Simulation summary

MoO2Br2(ads) → MoOBr2(ads) + O(ads) on the Mo(321) surface | harmonic transition-state theory on optB88-vdW//rev-vdW-DF2 (remark: the same calculation in rev-vdW-DF2 missed its lab check on barriers; a pose with a barely broken bond is lower; it probably has a faster way to split; further bonds break past the saddle) | log10 of the backward rate constant in s⁻¹ (300 °C, per site at unit coverages): 8.6
the reaction NH3* + I* → NH2* + HI* on Si-terminated tetragonal MoSi2(112) | harmonic transition-state theory on r2SCAN+rVV10//rev-vdW-DF2 (remark: the same calculation in rev-vdW-DF2 missed its lab check on barriers) | log10 of the backward rate constant in s⁻¹ (300 °C, per site at unit coverages): 12.2
reaction RuCp2* → Ru(Cp)* + (Cp)* on Ru(10-11) | harmonic transition-state theory on RPBE//rev-vdW-DF2 (remark: the saddle is mainly another motion than the bond's breaking) | log10 of the backward rate constant in s⁻¹ (300 °C, per site at unit coverages): -18.8 | log10 of the reaction probability per collision from the gas (300 °C): -16.5
reaction CH3CH2OH* + F* → CH3CH2O* + HF* on the Rh(111) surface | harmonic transition-state theory on r2SCAN+rVV10//rev-vdW-DF2 (remark: the same calculation in rev-vdW-DF2 missed its lab check on barriers; the slab's lower magnetic state isn't used) | log10 of the backward rate constant in s⁻¹ (300 °C, per site at unit coverages): 11.4
TiI4* + AlCl2* ⟶ AlCl2I* + TiI3* step at the Al-terminated γ-TiAl (110) slab | harmonic transition-state theory on RPBE//rev-vdW-DF2 (remark: may include the slab's own magnetism; DFT didn't follow the whole path) | log10 of the backward rate constant in s⁻¹ (300 °C, per site at unit coverages): 1.2
Cl atom transfer from adsorbed SiCl2F2 to the Si-terminated C54-TiSi2(111) surface, leaving SiClF2* | harmonic transition-state theory on RPBE//rev-vdW-DF2 | log10 of the backward rate constant in s⁻¹ (300 °C, per site at unit coverages): 3.2 | log10 of the reaction probability per collision from the gas (300 °C): -13.3
surface reaction Mo(NH3)(PF3)(ads) → Mo(PF3)(ads) + NH3(ads) on Mo/N-terminated β-Mo2N(001) | harmonic transition-state theory on r2SCAN+rVV10//rev-vdW-DF2 (remark: the same calculation in rev-vdW-DF2 missed its lab check on barriers; the program warned about an electronic state) | log10 of the backward rate constant in s⁻¹ (300 °C, per site at unit coverages): 9.3